Calculated properties

r2SCAN+rVV10 predicts that AgHg2AlTe4 (space group I-42m) has a magnetization M of 0.00 μB/atom.

DFT-HSE06 gives wurtzite-stannite ZnCu2GeS4 a magnetization M of 0.00 μB/atom.

DFT-PBEsol gives GaNa6H8 (space group Fm-3m, No. 225) a magnetization M of 0.00 μB/atom.

DFT-r2SCAN predicts that Al2CdSiP4 (space group I-42m, No. 121) has a magnetization M of 0.00 μB/atom.

DFT-PBEsol gives Mo2LiN3 (space group R-3m, No. 166) a magnetization M of 0.00 μB/atom.

DFT-r2SCAN gives GaSiO3 (space group P-31m, No. 162) a magnetization M of 0.00 μB/atom.

DFT-r2SCAN gives PbCs4Ge3 (space group P-43n, No. 218) a magnetization M of 0.00 μB/atom.

DFT-r2SCAN gives CrHf2C3 (space group P63/mmc, No. 194) a magnetization M of 0.00 μB/atom.

revTPSS predicts that Zn3Ta (space group Pm-3m, No. 221) has a magnetization M of 0.00 μB/atom.

DFT-r2SCAN predicts that Ti18MnMg4LiN24 (space group Immm, No. 71) has a magnetization M of 0.00 μB/atom.

DFT-r2SCAN predicts that AuPt2Ba2 (space group Immm, No. 71) has a magnetization M of 0.00 μB/atom.

DFT-r2SCAN gives Tc4MoSi3 (space group I4/mcm, No. 140) a magnetization M of 0.00 μB/atom.

DFT-r2SCAN gives Al2Os3Ge3 (space group P-4n2, No. 118) a magnetization M of 0.00 μB/atom.

r2SCAN+rVV10 gives Rb2PtSe2 (space group Immm) a magnetization M of 0.00 μB/atom.

r2SCAN+rVV10 predicts that Bi3Pb6Tl (space group R-3m, No. 166) has a magnetization M of 0.00 μB/atom.

DFT-r2SCAN predicts that Ga6MgSiO12 (space group R-3, No. 148) has a magnetization M of 0.00 μB/atom.

DFT-r2SCAN gives Sc2Lu3Ge3 (space group P63/mcm, No. 193) a magnetization M of 0.00 μB/atom.

rev-vdW-DF2 predicts that AgTe2 (space group P-3m1, No. 164) has a magnetization M of 0.00 μB/atom.

HSEsol predicts that InAsTe3 (space group R3m, No. 160) has a magnetization M of 0.00 μB/atom.

r2SCAN+rVV10 gives Ba2OSe (space group P4/nmm, No. 129) a magnetization M of 0.00 μB/atom.

DFT-r2SCAN gives Hf2N (space group P-3m1) a magnetization M of 0.00 μB/atom.

DFT-r2SCAN predicts that GaBiO2 (space group I-4m2, No. 119) has a magnetization M of 0.00 μB/atom.

r2SCAN+rVV10 predicts that huntite-type YGa3B4O12 (space group R32, No. 155) has a magnetization M of 0.00 μB/atom.

DFT-HSE06 gives Al2Ge3O9 (space group C2/c) a magnetization M of 0.00 μB/atom.